Calculations on CaCu2ZrS4 [Pc] with HSE06 yield a theoretical minimum direct band gap of 1.922 eV.

Calculations on a nanosheet of GaSe (-0.5% uniaxial strain along the shortest lattice vector) with r²SCAN yield a strain-induced change in total energy of 0.251 meV per atom and a uniaxial stress (tension positive) of -0.386 N/m.

With PBE, we obtain for Fe₃Ir₃AsP₂ [Pm] a cell volume per atom of 13 Å³ per atom.

Calculations on Ru [Fm-3m] with PBEsol yield a bulk modulus of 342 GPa. In experiments on Ru (P63/mmc), the bulk modulus is 320.8 GPa (298 K, isothermal).